Simulation summary

α-cristobalite SiO₂ (101) with silanol number α_OH = 4.9 nm⁻² (single silanols), O atom (in C4H10AlO4; bonded to H and O; accepting an H bond from O, donating an H bond to O) of the adsorbed product of the step O-AlMe(OiPr)* + O3 → O-Al(OiPr)(CH2-OOOH)* (earlier: AlMe2(OiPr) monomer binds at O-H and loses Me as CH4), at a coverage of 0.61/nm² by HSE06 ΔSCF on r2SCAN+rVV10 geometries (remark: its lab check passed, but had no case like this; the product may have lower forms; less sure, as electrons probably drifted into a level that the hole pulls down) => O 1s XPS binding energy referred to the vacuum level of the surface before adsorption and calibrated to a single measured peak 539.57 eV, E_B(O 1s) − E_B(substrate O 1s) 1.62 eV